Calculated properties

Within vdW-DF-C09, zirconium tungsten titanium silicide (Zr2WTiSi4) (Pm) (under uniaxial strain of -1.6% in the [100] direction) is found to have a density of states within about 0.2 eV of the Fermi level of 0.554 states/eV per atom.